Calculated properties

Within DFT-r2SCAN, LuGe2NbO8 (I-4m2) is found to have a shear modulus (Hill average) of 88.81 GPa, a Young's modulus (Hill average) of 233.0 GPa, an elastic constant C11 of 364.9 GPa, an elastic constant C12 of 74.38 GPa, an elastic constant C13 of 137.2 GPa and an elastic constant C33 of 458.4 GPa. A neutral Sn vacancy (site 5 of 5) in Sn5Si7 (P3m1) (36-atom cell, Sn-rich) was studied in DFT-PBE, where its defect formation energy equals 2.93 eV. A neutral yttrium vacancy (V_Y) in YInO3 (R32) (30-atom host supercell) was studied in TPSS, where its net spin moment of the cell equals 3 μB and its largest spin moment on one atom equals 0.622 μB. Bi substituting for Ge in Ca3GeO (Imma) (1 in 6) was studied in DFT-r2SCAN, where its substitution energy equals -0.07 eV. Within DFT-HSE06, a 2D sheet of GeSb2Se2Te2 (R3m) (N = 2 layers) (remark: doubtful: the step to a band edge, which was taken from another method's bands, may not hold here) is found to have an ionization energy of 5.27 eV. Within DFT-PBE, a neutral P vacancy (site 2 of 2) in Ga3PAs2 (P3m1) (36-atom cell, from the pure elements) is found to have a defect formation energy of 3.18 eV. Rb8SnGeS8 (F-43m) was studied in DFT-PBEsol, where its volume equals 32.3 Å³/atom. Within DFT-PBE, sulfur incorporated on the nitrogen sublattice (S_N) (site 1 of 2) in beta-Si3N4 (1 of 16 replaced) (remark: doubtful) is found to have a substitution energy of 5.46 eV. rock-salt InP (Fm-3m) was studied in DFT-PBEsol (remark: doubtful), where its density of states within about 0.4 eV of the Fermi level equals 0.492 states/eV per atom. Sulfur incorporated on the bromine sublattice (S_Br) in CdI2-type MgBr2 (P-3m1) (-0.5% (0001) epitaxial strain, dopant fraction 1/18) was studied in PBE+D3(BJ), where its lattice constant a equals 3.795 Å, its lattice constant c equals 6.233 Å, its mean distance from the doped site to its 3 nearest neighbours equals 2.489 Å and its change in volume per atom equals -0.783 %. zinc-blende SiGe (F-43m) was studied in DFT-PBE, where its lattice constant a equals 5.597 Å, its density equals 3.816 g/cm³, its mean distance to the nearest neighbour equals 2.423 Å and its mean distance from Si to its 4 nearest neighbours equals 2.423 Å. Within DFT-PBE, a (001)-oriented Ni2GeSi surface (P21/m) (17.3 Å slab) is found to have a density of states within about 0.2 eV of the Fermi level of 0.366 states/eV per atom.